Calculated properties

The (001) surface of Co2Si-type dinickel germanide (14.6 Å film) was studied in DFT (PBE), where its density of states within about 0.2 eV of the Fermi level equals 0.540 states/eV per atom.
In$_5$GaAsN$_5$ [Cm] was studied in DFT (PBE), where its energy of mixing from In5GaAs6 and In5GaN6 in the Cm structure equals 111.4 meV/atom.